Task: estimate the GGA-PBE result for cobalt aluminide in R-3m (+2% isotropic strain within the (0001) plane).
Answer: total magnetic moment per atom 0.35 Bohr magnetons per atom